Calculated properties

* HfTi3C2N2 (I4/mmm): PET-OMAD-S (machine-learned potential) wavenumber of the lowest-lying optical phonon at the Brillouin zone centre (negative if imaginary) 217.3 cm^-1
* Co1 Sc2 (I4/mcm), at the lattice parameters of Nb2Co: PBEsol wavenumber of the lowest-lying optical phonon at the Brillouin zone centre (negative if imaginary) 60.75 cm^-1
* NaFeO3 (R-3c): HSE06 (remark: not the ground state) wavenumber of the lowest-lying optical phonon at the Brillouin zone centre (negative if imaginary) -425.9 cm^-1
* Au1 Mg1 Se4 Zn2 (I-42m): PBEsol wavenumber of the lowest-lying optical phonon at the Brillouin zone centre (negative if imaginary) 36.63 cm^-1
* layered perovskite Rb2MgF4: PBEsol wavenumber of the lowest-lying optical phonon at the Brillouin zone centre (negative if imaginary) 79.71 cm^-1, average κL at room temperature 2.729 W/(m·K), κL perpendicular to c at room temperature 3.193 W/(m·K), phonon thermal conductivity along the c-axis at room temperature 1.801 W/(m·K), isotopically pure lattice thermal conductivity κ_pure at room temperature, averaged over x, y and z 2.744 W/(m·K)
* ordered Rb0.8Cs0.2H (R-3m): r2SCAN+D4 wavenumber of the lowest-lying optical phonon at the Brillouin zone centre (negative if imaginary) 30.46 cm^-1, mean electronic dielectric constant ε∞ 2.724, long-wavelength refractive index n∞ averaged over polarisation directions 1.650, optical anisotropy Δn (ne − no) 0.000
* F (R-3m), under 4 GPa: SevenNet-l3i5+D3(BJ) (machine-learned potential) wavenumber of the lowest-lying optical phonon at the Brillouin zone centre (negative if imaginary) 226.5 cm^-1
* Fr1 I2 K1 (R-3m), +1.5% biaxial strain parallel to (0001): r2SCAN wavenumber of the lowest-lying optical phonon at the Brillouin zone centre (negative if imaginary) 45.33 cm^-1, mean electronic dielectric constant ε∞ 2.718, long-wavelength refractive index n∞ averaged over polarisation directions 1.649, optical anisotropy Δn (ne − no) 0.010
* Cs2 H4 Mg1 (I4/mmm): AM05 wavenumber of the lowest-lying optical phonon at the Brillouin zone centre (negative if imaginary) 60.83 cm^-1
* α-VIr: r2SCAN wavenumber of the lowest-lying optical phonon at the Brillouin zone centre (negative if imaginary) 121.8 cm^-1
* Zr3SeS5 (R3), +1% biaxial strain in the (0001) plane, other dimensions held: HSE06+D3 wavenumber of the lowest-lying optical phonon at the Brillouin zone centre (negative if imaginary) 65.06 cm^-1
* TaNbN (P-3m1): PET-MAD-S 1.6 (machine-learned potential) wavenumber of the lowest-lying optical phonon at the Brillouin zone centre (negative if imaginary) 41.38 cm^-1
* Cd2HgSe3 (Imm2): r2SCAN wavenumber of the lowest-lying optical phonon at the Brillouin zone centre (negative if imaginary) 25.74 cm^-1, average κL at room temperature 1.416 W/(m·K), isotopically pure lattice thermal conductivity κ_pure at room temperature, averaged over x, y and z 1.425 W/(m·K)
* Mg3Cu2In (P4/mmm), +1.5% biaxial strain in the (001) plane: HSE12 (remark: doubtful: this method may have relaxed the cell to another structure than the given one) wavenumber of the lowest-lying optical phonon at the Brillouin zone centre (negative if imaginary) 66.52 cm^-1
* Al1 In2 P2 Sb1 (P-3m1): PET-MAD-S 1.6 (machine-learned potential) wavenumber of the lowest-lying optical phonon at the Brillouin zone centre (negative if imaginary) 55.26 cm^-1
* Ag1 Ca1 Cl1 Se1 (R-3m), +3% biaxial strain parallel to (0001): MACE-MPA-0+D3(BJ) (machine-learned potential) wavenumber of the lowest-lying optical phonon at the Brillouin zone centre (negative if imaginary) 44.56 cm^-1
* NbIrCuAl (F-43m): PET-OMat-S (machine-learned potential) wavenumber of the lowest-lying optical phonon at the Brillouin zone centre (negative if imaginary) 95.43 cm^-1
* Mo2 Ru1 (I4/mmm): PET-MAD-S 1.6 (machine-learned potential) wavenumber of the lowest-lying optical phonon at the Brillouin zone centre (negative if imaginary) 145.6 cm^-1
* Ga1 Pt1 V1 (F-43m): r2SCAN wavenumber of the lowest-lying optical phonon at the Brillouin zone centre (negative if imaginary) 204.8 cm^-1, average κL at room temperature 25.54 W/(m·K), isotopically pure lattice thermal conductivity κ_pure at room temperature, averaged over x, y and z 25.88 W/(m·K)
* Hg2 S3 Se3 Zn4 (P3m1), -1% axial strain in the [0001] direction: HSE06 wavenumber of the lowest-lying optical phonon at the Brillouin zone centre (negative if imaginary) 22.89 cm^-1
* Cu2InAlS4 (I-42m), -1.5% uniaxial strain along [001]: HISS wavenumber of the lowest-lying optical phonon at the Brillouin zone centre (negative if imaginary) 80.33 cm^-1
* Ag3 Hg2 In3 Te8 (P-4): PBEsol wavenumber of the lowest-lying optical phonon at the Brillouin zone centre (negative if imaginary) 21.41 cm^-1
* Al2 Ca1 Ga1 Pt1 (I4mm): HSE06 wavenumber of the lowest-lying optical phonon at the Brillouin zone centre (negative if imaginary) 101.9 cm^-1
* Mo1 S3 Se1 Ti1 (P3m1): HSE06+D3(BJ) wavenumber of the lowest-lying optical phonon at the Brillouin zone centre (negative if imaginary) 38.31 cm^-1